Simulation summary

TaNbMo2S7Se (Cm); OFR2 (remark: doubtful: it includes the strain energy of another functional's geometry); energy of mixing from Ta2Mo2S7Se and Nb2Mo2S7Se in the Cm structure: 0.790 meV/atom